Compound & Symmetry & Case & Method & Remark & Result & experimental value \\
\hline
molybdenum telluride (MoTe$_2$) & - & nanosheet & CHGNet 0.3.0 (machine-learned potential) & without LO-TO splitting & top optical phonon 257 cm-1 & - \\
Al2 N1 P1 & #156 & -1% biaxial strain in the (0001) plane & DFT-r2SCAN & - & volume 15 Å³/atom & - \\
iron nitride (Fe$_4$N) & #221 & on the lattice of V4N & DFT-PBE & - & net moment 2.1 μB/atom & unstrained Fe4N (γ', Pm-3m): saturation moment per atom 1.8 μB (0 K) \\
Ge2 Si2 Ti3 V1 & #47 & - & PET-OMAD-S (machine-learned potential) & - & energy of formation -0.5 eV/atom & - \\